Calculated properties

crystal; space group; case; method; remark; ΔE_sub [eV]
ZrSn4S7Se3; P3m1; As substituting for Se (site 1 of 3), 1 in 9; LDA; doubtful: it includes the strain energy of another functional's geometry; 1.57
La₂Pt₂Ge₃; #11; As(Ge) (3-fold site), 1 of 12 replaced; HSE06; -; -0.39
Na₂BiSbO₄; #5; F(O) (3-fold site), 1 of 16 replaced; WC; doubtful: it includes the strain energy of another functional's geometry; -0.87
LaPd₂Al₄Si; #129; Sn(Si), 1 of 4 replaced; PBEsol; -; 0.51
Ti₂Si₃; #69; Sc(Ti) (11-fold site), 1 of 12 replaced; LDA; doubtful: it includes the strain energy of another functional's geometry; -0.27
ZrTaC₂; #156; Sc(Ta) (site 2 of 3), 1 of 9 replaced; SevenNet-0 (machine-learned potential); -; -0.50
6H-BaFeO₃; -; Co(Fe) (site 2 of 2), 1 of 6 replaced; optPBE-vdW; -; 1.10
ZrTiSe4; P2/m; In substituting for Ti, 1 in 4; rVV10; -; 2.68
Sc2Zr3N4; P-3m1; Ti substituting for Sc, 1 in 8; HSE06; doubtful; 0.86
CaPd₄P₂; #136; La(Ca), 1 of 4 replaced; AM05; doubtful: it includes the strain energy of another functional's geometry; -0.73
Ba₃YSb₃; #15; Sr(Ba) (4-fold site), 1 of 12 replaced; MS0; doubtful: it includes the strain energy of another functional's geometry; 0.16
Cs₃LaI₆; #84; K(Cs) (next to 2 Cs and 8 I), 1 of 12 replaced; r2SCAN+D3(BJ)-ATM+SOC; doubtful: it includes the strain energy of another functional's geometry; 0.38
In2GaP2As; I-4m2; Sn substituting for Ga, 1 in 5; PBEsol; -; 1.14
CaSnO3; R-3; Cu substituting for Ca, 1 in 8; r2SCAN+rVV10; doubtful: the run may have ended in a false, metastable or unconverged electronic or spin state; 6.69
Zn2Mo3O8; P63mc; Si substituting for O (next to 2 Mo and 1 Zn), 1 in 16; mBEEF; doubtful: it includes the strain energy of another functional's geometry; 4.18
Rh₂Pd; #164; Au(Pd), 1 of 9 replaced; r2SCAN+SOC; -; 0.12
KHBr₂; #140; S(Br), 1 of 16 replaced; PBEsol; -; 2.39
ZrNi₂Si₂; #139; Co(Ni), 1 of 10 replaced; HSE06; doubtful; 0.09
barium digermanide; #62; Bi(Ge) (site 1 of 3), 1 of 32 replaced; r²SCAN; -; 0.56
La2PtNi4Sb3; C222; Sn substituting for Sb (5-fold site), 1 in 9; SOGGA; doubtful: it includes the strain energy of another functional's geometry; 0.46
C14 TiZn2; P63/mmc; Ni substituting for Zn (12-fold site), 1 in 24; PBEsol; -; -0.28
Y₃CuSiS₇; #173; Te(S) (site 1 of 3), 1 of 28 replaced; HSE06; doubtful: it includes the strain energy of another functional's geometry; 1.64
TiTaMoRh; #216; Mn(Mo), 1 of 8 replaced; r²SCAN; doubtful: a missing or small moment may come from starting with too little spin, or none; 0.70
ScZr₂Rh₄Zn; #166; Au(Zn), 1 of 4 replaced; r2SCAN+rVV10+SOC; doubtful: it includes the strain energy of another functional's geometry; 0.11
Mg₂Cd₂ZnS₅; #8; Ag(Zn), 1 of 5 replaced; LDA; doubtful: it includes the strain energy of another functional's geometry; 2.43
SnSi5C6; P-4m2; Ga substituting for Sn, 1 in 4; BLYP; doubtful: it includes the strain energy of another functional's geometry; -1.13
BaScAuTe₃; #63; Se(Te) (3-fold site), 1 of 18 replaced; LDA; doubtful: it includes the strain energy of another functional's geometry; -0.49
Ruddlesden-Popper Ba₂ZrO₄; #139; Ge(O) (next to 1 Zr), 1 of 20 replaced; TM; doubtful: it includes the strain energy of another functional's geometry; 8.02
trititanium aluminide; #223; Ga(Al), 1 of 8 replaced; r²SCAN; -; -0.46
karrooite (magnesium dititanate); -; In(Ti), 1 of 12 replaced; r²SCAN; -; 7.43
Ti5Cu3; P4/mmm; Mg substituting for Ti (site 2 of 3), 1 in 20; HSE06; -; 1.14
tetragonal STO; #140; Gd(Ti), 1 of 8 replaced; MACE-MPA-0 (machine-learned potential); -; 2.25